At the PBEsol level, CsRbAuAs (space group Ama2) (remark: doubtful) shows a static εr of 13.5.
According to HSE06, RbAsCl3F (space group P1, triclinic) (-4.5% (001) biaxial strain) has a computed direct gap Eg,dir of 4.882 eV.
At the MACE-MPA-0 (machine-learned potential) level, aluminum thiophosphate (space group I-4, tetragonal) shows a lowest optical-branch frequency at the BZ center (negative for an imaginary mode) of 94.82 cm^-1.
According to r2SCAN, Mn3ZnC (space group Pm-3m) (-1.2% biaxial strain in the (110) plane) has a ρ of 6.551 g cm⁻³, an average nearest-neighbor distance ⟨dNN⟩ of 2.130 angstrom, a distance from carbon to the closest atom in its first coordination shell of 1.960 angstrom, a longest center-to-vertex distance in the C coordination polyhedron of 1.979 angstrom and an out-of-plane strain normal to (110) of 0.763 %.
At the PBEsol level, ScHfAu2 (space group I4/mmm) (on the lattice of ScHfIr2) shows a density of electronic states g(E) within roughly 0.2 eV on either side of the Fermi level of 0.901 states/eV per atom, a mean magnitude of the group velocity on the Fermi surface of 4.695 10⁵ m/s, a direction-averaged ωp of 6.000 eV, an ωp (basal plane) of 6.322 eV, a c-axis Drude plasma frequency of 5.299 eV and a ρ × λ (directional average) of 7.345 10⁻¹⁶ Ω m².
At the HSE06 level, K2CdGeTe4 (space group I-4, tetragonal) shows an average electron effective mass of 1.94 mₑ.
According to PET-OMat-S (machine-learned potential), GaAl2N3 (space group P3m1, trigonal) (+1% (0001) biaxial strain) has an E_strain of 3.026 meV atom⁻¹ and an average in-plane stress (σxx + σyy)/2 (tensile > 0) of 4.329 GPa.
At the r2SCAN level, Ga5InN6 (space group P3m1, trigonal) shows a ρ of 6.291 g cm⁻³, an average nearest-neighbor distance ⟨dNN⟩ of 1.953 angstrom, a cell length a of 3.235 angstrom, a c-axis lattice parameter of 15.95 angstrom and a ⟨d⟩ from the In site to its 4 NNs of 2.101 angstrom.
According to r2SCAN, RbLiBr2 (space group Immm) (at 6 GPa) has a longest center-to-vertex distance in the Br coordination polyhedron of 2.405 angstrom and a volumetric strain of -19.28 %.
At the r2SCAN level, V2MoO8 (space group Cmm2, orthorhombic) (+2% strain applied along the [001] axis) shows a longest center-to-vertex distance in the V coordination polyhedron of 2.005 angstrom and a mean transverse strain ε_trans of -0.219 %.
At the r2SCAN+rVV10 level, Hf2Nb5 (space group R-3m, rhombohedral) shows a V/N of 18.9 Å³ per atom.
According to BEEF-vdW, Ga2PSb (space group R3m) has a computed bandgap energy of 0.00 eV.
At the LDA level, CaAgSb (space group P63mc) shows a B0 of 66 GPa.
At the HSE06 level, Na2YAsO4 (space group P2/m, monoclinic) shows a B0 of 97 GPa.
At the r2SCAN level, Cd5Zn3Se4Te4 (space group R3m, rhombohedral) shows an average electron effective mass of 0.10 mₑ.
According to r2SCAN, NiLa3O (space group Pm-3m, cubic) (remark: without LO-TO splitting) has an ω_max(Γ) of 386 cm^-1.
At the r2SCAN level, Y4PbGe7 (space group Cm, monoclinic) (remark: doubtful) shows a density of electronic states g(E) within roughly 0.4 eV on either side of the Fermi level of 0.396 states/eV per atom.
According to HSE12s, InGaAl2N4 (space group R3m, rhombohedral) has a computed bandgap energy of 2.34 eV.
At the vdW-DF2 level, CaHgO2 (space group P63/mmc, hexagonal) shows a lowest optical-branch frequency at the BZ center (negative for an imaginary mode) of 24.74 cm^-1.
At the LDA level, BaAl2SiSe6 (space group P1, triclinic) shows a V/N of 24.9 Å³ per atom.
At the vdW-DF-cx level, Ag3Tl2BiO6 (space group C2/m, monoclinic) (-0.8% (100) biaxial strain) shows a V/N of 17.3 Å³ per atom.
According to PBEsol, BaAl2GaSi (space group I4mm, tetragonal) has a V/N of 21.3 Å³ per atom.
According to PBEsol+SOC, MoIr2Cu (space group P4/mmm, tetragonal) has a density of electronic states g(E) within roughly 0.2 eV on either side of the Fermi level of 0.891 states/eV per atom and a mean magnitude of the group velocity on the Fermi surface of 4.646 10⁵ m/s.
According to r2SCAN-L, Ti3NbAl4 (space group Pm, monoclinic) has a V/N of 16.1 Å³ per atom.